metallic rhodium (Fm-3m), brittle cleavage along a (111) sheet of Os solutes occupying Rh lattice sites, Os areal density 4.0 nm⁻², i.e. 1 per 4 in-plane primitive cells, uncharged cell, interlayer spacing 2.19 Å at the cut
functional: r2SCAN+rVV10 on r2SCAN geometries
remark: not checked against measurements; r2SCAN probably overstates the clean faces' magnetism
relaxed work of separation (both faces together): 5.57 J/m²

quartz (silicon(IV) oxide) (P3_221), N–Zr defect pair (N_O–Zr_Si), lowest-energy configuration for each charge state
functional: r2SCAN
remark: the pair may not be bound; not checked against measurements
relaxation volume (charge 0): 24.8 Å³

single Co impurity atom in a bond-switched amorphous SiO2 network at ordinary density, charge state +3, averaged over the lowest-energy site in each cell
functional: r2SCAN
remark: this method missed its lab check; the glass is a bond-switching model; charge or spin leaves the guest in some cells
distance from Co to its nearest atom: 1.84 Å

an O vacancy near the interface of monoclinic HfO2(001) on amorphous SiO2, 0.8 Å into the monoclinic HfO2 from interface 2, total charge 0, reaction: among the atoms of the O vacancy + H2, a step that forms Hf-H
functional: r2SCAN
remark: one path at one site in one model; a more direct path may be much lower; a doubtful saddle; no saddle lies above both ends; not checked against measurements
energy of the transition state relative to the neutral site alone and H2 in the gas: -0.43 eV

zinc blende AlN co-doped with 4.17% In and 4.17% Gd on the cation sites, 0 GPa, Al44In2Gd2N48 quasirandom supercell, single configuration
functional: r2SCAN+rVV10
effective coordination number of N: 3.9
mean bond length of N: 1.906 Å

F-doped amorphous Ga-Zn-O (one F_O, Ga:Zn = 1:5)
functional: r2SCAN
remark: a learned potential made the glass; not checked against measurements
standard deviation over sites of the Fermi level, counted upwards from the conduction band minimum, at which the ion takes two electrons and parts into a neutral O vacancy and a distant ion (charge +1): 0.19 eV

isolated slab with 6 metal-atom layers built from bulk P21/c HfO2 in the (001) orientation, p(2×1), clean surfaces, 1 substitutional Nb at Hf sites with 1 N at O sites per 53 Å² cell, dopants in the surface cation layer
functional: r2SCAN+rVV10
remark: not checked against measurements
mean effective coordination number of Nb: 4.1
mean bond length of Nb: 1.909 Å
mean Bader charge of Nb: 2.63 e
mean number of cations bound to N: 4
mean bond length of N: 2.120 Å
mean Bader charge of N: -1.59 e

reaction AlH(CH3)2* + RuCl4* → AlH(CH3)2Cl* + RuCl3* on the Al/Ru-terminated RuAl(110) surface
functional: r2SCAN+rVV10//rev-vdW-DF2
remark: the same calculation in rev-vdW-DF2 missed its lab check; close to its periodic image, so may depend on the cell's size; the barrier may be too low, as DFT didn't follow the whole path; the slab's lower magnetic state isn't used
activation barrier from the separately adsorbed reactants: 0.92 eV